Calculated properties

With GGA-PBEsol, we obtain for rhombohedral KLaO<sub>2</sub> (R-3m, no. 166) (remark: without LO-TO splitting) a highest zone-center phonon frequency of 413 cm-1.
Calculations on orthorhombic Pt<sub>5</sub>Al<sub>3</sub> (Cmmm, no. 65) with PET-OMat-S (machine-learned potential) (remark: without LO-TO splitting) yield a highest zone-center phonon frequency of 358 cm-1.